rigid-ion Morse (force field) predicts that monoclinic SnGeSi2O8 [Pm] (ε_biax = +1.5% in the (001) plane, all other strains zero) has an energy relative to the unstrained structure of 7.952 meV atom⁻¹ and a mean in-plane stress σ_∥ (positive = tensile) of 8.652 GPa. DFT-r2SCAN gives hcp yttrium [P63/mmc] (+0.75% axial strain in the [11-20] direction) (remark: without LO-TO splitting) an ω_max(Γ) of 160 cm-1. PBE+D3(BJ) gives trigonal Re2W2S7Se [P3m1] a formation energy per atom of -0.65 eV atom⁻¹. PET-OMat-S (machine-learned potential) predicts that tetragonal CoSrSO2 [P4/mmm] has an atomic volume of 15.1 A^3/atom. rev-vdW-DF2 gives trigonal LiBS2 (lithium metathioborate) [P3m1] (+2% axial strain in the [0001] direction) (remark: doubtful) a harmonic mean of the directional hole effective masses of 0.859 m_e. PET-OMAD-S (machine-learned potential) gives rhombohedral AlScY2N4 [R-3m] a stiffness matrix element C44 of 112.9 GPa, a Poisson's ratio (Hill) of 0.256, an aggregate compressional wave velocity V_P of 7.851 km/s, a transverse acoustic velocity v_T in polycrystalline form of 4.494 km/s and an elastic-constant Debye temperature T_D of 649.9 K. DFT-r2SCAN predicts that B6P5N [Cm] (+1.5% shear strain between [100] and [010]) has a mean nearest-neighbour distance of 1.800 angstrom, a shortest B–neighbor distance in the first coordination shell of 1.638 angstrom and a distance from boron to the furthest atom in its first coordination sphere of 1.926 angstrom. PET-MAD-S 1.6 (machine-learned potential) predicts that trigonal CuAl2 [P-3m1] (+1.5% axial strain in the [1-100] direction) has an energy relative to the unstrained structure of 1.140 meV atom⁻¹ and a uniaxial stress (tension positive) of 1.665 GPa. DFT-r2SCAN gives orthorhombic WAl [Cmmm] a density of states N(E) averaged over approximately E_F ± 0.2 eV of 0.427 states/eV per atom and a Fermi velocity averaged over the Fermi surface of 7.690 10⁵ m/s. In experiments on YAlO3 (perovskite, Pnma), the formation enthalpy is -1813.4 kJ/mol, or -3.7589 eV/atom (298 K). MS2 predicts that trigonal YAlO3 [P3m1] (remark: doubtful: it includes the strain energy of another functional's geometry) has a formation energy per atom of -3.20 eV atom⁻¹. DFT-PBEsol gives a 2D sheet of ScBiSTe2 (in-plane ε_xx = ε_yy = +1%) a harmonic mean of the directional hole effective masses of 0.362 m_e, an energy relative to the unstrained structure of 0.931 meV atom⁻¹ and a mean in-plane 2D stress (positive = tensile) of 0.813 N/m. r2SCAN+rVV10 predicts that 2H-tungsten diselenide (biaxial ε_∥ = +2%, (0001) plane) has an energy relative to the unstrained structure of 11.86 meV atom⁻¹ and a mean in-plane stress σ_∥ (positive = tensile) of 4.506 GPa.